| crystal | case | functional | remark | initial-state chemical shift of the O 1s binding energy from its mean in the defect-free film [eV] | defect-induced initial-state shift in the O 1s binding energy of the same atom [eV] |
|---|---|---|---|---|---|
| amorphous InGaZnO₄ (a-InGaZnO₄) | O atom (bonded to 2 In and 1 Ga; 2.64 Å from the defect) at interstitial H (charge -1; as H on metal; nearest metals Ga at 1.8 Å, In at 1.9 Å, Ga at 2.7 Å, Zn at 3.0 Å and In at 3.1 Å) | r2SCAN | not checked against measurements; a learned potential made the glass; usually not the lowest form at this charge; without the cell's charged background, about 0.2 eV higher per unit of positive charge; with the core hole its sign may differ | -0.43 | -0.13 |